Computed values

low-density amorphous InGaZnO$_4$ (5.53 g/cm³), O atom (bonded to 1 Ga and 2 Zn at 1.81 to 1.94 Å), defect-free, quenched sample 8
functional: LAK on r²SCAN geometries
remark: such values missed their lab check; a learned potential made the glass
¹⁷O quadrupole coupling constant (C_Q): 4.01 MHz